First-principles data

At the WC level, the (11-20) surface of Ge3Sn [P3m1] (4.2 Å film, hydrogen-capped) shows an electron affinity of 2.61 eV.